DFT results

Compound  System  Theory  Remark  Integrated s spin density within the atom's PAW sphere [electrons]  p component of the local spin magnetization in the PAW sphere [electrons]  d-projected spin population within the atomic PAW sphere [electrons]
low-density non-crystalline InGaZnO4 (mass density 4.75 g/cm³)  In atom (neighbours O at 2.17, 2.18, 2.20 and 2.30 Å; nearest metal Zn at 3.07 Å; 5.39 Å from the defect) with the most spin in its sphere at an O vacancy (charge +1; the missing O was bonded to 1 In, 1 Ga and 2 Zn; nearest metals Ga at 2.0 Å, In at 2.1 Å, Zn at 2.7 Å, Zn at 2.8 Å and In at 3.3 Å)  DFT-r2SCAN  a learned potential made the glass; this form is never the stable one in HSE06  0.113  0.042  0.007